Formula  Symmetry  System  Method  Remark  Spin-up minus spin-down electron count in the atom's Voronoi cell [electrons]
ferroelectric orthorhombic HfO2  -  F_O-La_Hf, charge -1, spin 1/2, on the O site with 3 Hf at a mean 2.10 Å, about C1 symmetry, nucleus: Hf with 7 O at 2.05 to 2.25 Å, 3.14 Å from the atom with the most spin  PBEsol on HSE06 geometries  this charge is never the stable one; the electron may be partly the host's own  0.201
4H-SiC  P63mc  P_Si-Ti_Si, 4H polytype, charge 0, spin 1/2, on the quasi-cubic site of Si and the quasi-cubic site of Si, about C1 symmetry, nucleus: Si with 4 C at 1.85 to 1.91 Å, 3.17 Å from the atom with the most spin  r2SCAN on HSE06 geometries  -  0.015